Calculated properties

| Formula | Space group | Theory | Result |
|---|---|---|---|
| olivine MgFeSiO<sub>4</sub> | - | PBEsol+DMFT at 600 K | smaller of the magnetic-ion shares of the valence and conduction band edge states in DMFT, taken as 0 when no gap exists or a wide band sets it 0.00 % |
| ScFe | R-3m | r²SCAN | density ρ 4.93 g/cm3; energy relative to competing phases 42 meV/atom; cohesive energy 4.43 eV/atom; total DOS at the Fermi energy 0.94 per eV per atom |
| MnC₆O₂N₁₀H₈ | Aea2 | r²SCAN+rVV10 | modulus of rigidity 14 GPa; tensile modulus 37 GPa |
| Ag₂ScRuO₅ | Cm | r²SCAN | total magnetic moment per atom 0.0 μ_B/atom |